Computed values

When Cd3ZnTe2Se2 (Cmm2) (ε = +1.5% along [010], all other strain components zero) is calculated with Stillinger-Weber (force field), the energy relative to the unstrained cell is 1.747 meV/atom and the uniaxial stress, positive in tension is 1.248 GPa.
When WMo3S4Se4 (P3m1) ((0001)-plane biaxial strain: -1.2%) is calculated with PBE+D3(BJ), the energy relative to the unstrained cell is 4.566 meV/atom and the mean in-plane stress, positive in tension is -3.193 GPa.
When ThReB4 (Cmmm) ((001)-plane biaxial strain: +1%) is calculated with MACE-MPA-0 (machine-learned potential), the energy relative to the unstrained cell is 3.591 meV/atom and the mean in-plane stress, positive in tension is 5.052 GPa.
When PbCd4S4Se (I-4m2) ((100)-plane biaxial strain: +3%) is calculated with SevenNet-l3i5+D3(BJ) (machine-learned potential), the energy relative to the unstrained cell is 9.963 meV/atom and the mean in-plane stress, positive in tension is 1.988 GPa.
We ran PET-OMAD-S (machine-learned potential) on YSi2 (P6/mmm) (+2% biaxial strain in the (0001) plane) and found that its energy relative to the unstrained cell is 8.323 meV/atom and its mean in-plane stress, positive in tension is 3.535 GPa.
When Sn3GeO8 (C2/m) ((001)-plane biaxial strain: +1.5%) is calculated with PET-OMat-S (machine-learned potential), the energy relative to the unstrained cell is 4.264 meV/atom and the mean in-plane stress, positive in tension is 3.741 GPa.
We ran PET-OMAD-S (machine-learned potential) on rocksalt lanthanum monophosphide (Fm-3m) ([110], [001] shear strain component = +2.4%) and found that its energy relative to the unstrained cell is 0.404 meV/atom and its shear stress is 0.192 GPa.
When HfZr2Cr (Pmmm) ((010)-plane biaxial strain: -2%) is calculated with MACE-MPA-0 (machine-learned potential), the energy relative to the unstrained cell is 6.712 meV/atom and the mean in-plane stress, positive in tension is -2.597 GPa.
We ran r2SCAN on Al2PAs (P3m1) ((0001) plane strained biaxially by +1.5%, remaining dimensions unchanged) and found that its energy relative to the unstrained cell is 6.106 meV/atom and its mean in-plane stress, positive in tension is 2.913 GPa.
When ZrS2 (zirconium disulphide) (P21/c) ((001)-plane biaxial strain: -1.2%) is calculated with MACE-MPA-0+D3(BJ) (machine-learned potential), the energy relative to the unstrained cell is 2.693 meV/atom and the mean in-plane stress, positive in tension is -1.821 GPa.
We ran MEAM (force field) on PtNi2 (I4/mmm) (ε = +1.6% along [110], all other strain components zero) (remark: doubtful: it relaxed to a cell whose proportions differ from the given one's by over 8%) and found that its energy relative to the unstrained cell is 2.674 meV/atom and its uniaxial stress, positive in tension is 4.210 GPa.
We ran PBE on Zn2SSe (P3m1) (-2.25% strain applied along the [0001] axis) and found that its energy relative to the unstrained cell is 4.156 meV/atom and its uniaxial stress, positive in tension is -2.447 GPa.
When Ba2PCl (R-3m) (+1.6% strain applied along the [11-20] axis) is calculated with r2SCAN, the energy relative to the unstrained cell is 1.167 meV/atom and the uniaxial stress, positive in tension is 0.742 GPa.
When a free-standing 2D crystal of W2MoS5Se (+1% uniaxial strain along the shortest lattice vector, other dimensions fixed) is calculated with PBEsol, the energy relative to the unstrained cell is 1.213 meV/atom and the uniaxial stress, positive in tension is 1.403 N/m.
We ran PBE on Ge2SSe3 (C2) ((100) plane strained biaxially by +2%, remaining dimensions unchanged) and found that its energy relative to the unstrained cell is 1.730 meV/atom and its mean in-plane stress, positive in tension is 0.542 GPa.
We ran r2SCAN on tetragonal BaTiO3 (P4mm) (+1% biaxial strain in the (100) plane, other dimensions held) and found that its energy relative to the unstrained cell is 2.334 meV/atom and its mean in-plane stress, positive in tension is 2.784 GPa.